DFT results

PBEsol predicts that Cs2YbBr3Cl [Immm] has a bulk modulus of 19 GPa.
r²SCAN predicts that trigonal Ir2RhCo3 [P3m1] has a bulk modulus of 256 GPa.
PET-OMat-S (machine-learned potential) gives monoclinic MnFe6Co7 [P2/m] a bulk modulus of 170 GPa.
PET-OMAD-S (machine-learned potential) predicts that triclinic Cu4Zn2Ge2S4TeSe3 [P1] has a bulk modulus of 71 GPa.
PET-MAD-S 1.6 (machine-learned potential) gives monoclinic Ca2Pd6Sb [C2/m] a bulk modulus of 103 GPa.
PBEsol predicts that orthorhombic Ni4Cu3Al7 [Amm2] has a bulk modulus of 156 GPa.
HSE06 gives orthorhombic Sc2Zn3In3 [Pmmm] a bulk modulus of 73 GPa.
EAM (force field) gives tetragonal Mg4PdAl [I422] a bulk modulus of 59 GPa.
PBEsol predicts that tetragonal Ca2Ag [I4/mmm] has a bulk modulus of 29 GPa.
PET-OMAD-S (machine-learned potential) gives Sc2PdSi2 [P4/mbm] a bulk modulus of 114 GPa.
PET-OMat-S (machine-learned potential) predicts that monoclinic Na3SbCo2O6 [C2/m] (remark: doubtful: the cell is unstable against strain in DFT) has a bulk modulus of 98 GPa.
SevenNet-0 (machine-learned potential) predicts that MgIrZn [Imma] has a bulk modulus of 105 GPa.
HSE06 predicts that tetragonal RbAgCdSe2 [I-4m2] has a bulk modulus of 24 GPa.
r²SCAN gives monoclinic Zn3Si2GeP6 [C2] a bulk modulus of 91 GPa.
PET-OMat-S (machine-learned potential) gives monoclinic Sc3BiSeS5 [P21/m] a bulk modulus of 67 GPa.
PBEsol predicts that monoclinic Na5Cl4Br [C2/m] has a bulk modulus of 25 GPa.
rVV10 gives monoclinic ScBi2SbTe6 [Pm] a bulk modulus of 32 GPa.
PET-OMAD-S+D3(BJ) (machine-learned potential) gives monoclinic Tl3Al2GaSe4Te2 [Cm] a bulk modulus of 34 GPa.
Stillinger-Weber (force field) gives monoclinic Zn6S2SeTe3 [Cm] a bulk modulus of 81 GPa.
SevenNet-0 (machine-learned potential) gives tetragonal Sc2Pd2Sn [P4/mbm] a bulk modulus of 104 GPa.
EAM (force field) predicts that trigonal PtNi2Cu3 [P3m1] has a bulk modulus of 147 GPa.
MACE-MPA-0 (machine-learned potential) predicts that monoclinic ZrSnGeSiO8 [Pm] has a bulk modulus of 206 GPa.
HSE06 predicts that orthorhombic Mg7ZnSeTe7 [Pmm2] has a bulk modulus of 39 GPa.
MACE-MPA-0 (machine-learned potential) predicts that orthorhombic Ca2Cu3O5 [Cmmm] has a bulk modulus of 112 GPa.
PBEsol gives rhombohedral Zr4Ti2NbN7 [R-3m] a bulk modulus of 282 GPa.
PET-OMat-S (machine-learned potential) predicts that monoclinic Si8Ge5CSn2 [Pm] has a bulk modulus of 70 GPa.
PET-OMAD-S (machine-learned potential) predicts that tetragonal YTi2S4I [P4/mmm] has a bulk modulus of 60 GPa.
PET-MAD-S 1.6 (machine-learned potential) gives rhombohedral TaWMo4Al2 [R-3m] a bulk modulus of 202 GPa.
PET-OMAD-S (machine-learned potential) predicts that orthorhombic Pd8GaGe2 [Immm] has a bulk modulus of 167 GPa.
PBEsol predicts that tetragonal SrRuSi3 [I4mm] has a bulk modulus of 107 GPa.
r²SCAN predicts that monoclinic Ba4Cu3 [C2/m] has a bulk modulus of 17 GPa.
PET-OMat-S (machine-learned potential) gives Hf2Au8Zn [Immm] a bulk modulus of 130 GPa.